* C2SiZr(11-20) [R3m], thickness t = 6.6 Å: PET-MAD-S 1.6 (machine-learned potential) γ_surf 1.4 J m-2
* Sr2CuO3 [Immm], (100) surface, 3.6 Å film: PET-OMat-S (machine-learned potential) γ_surf 0.8 J m-2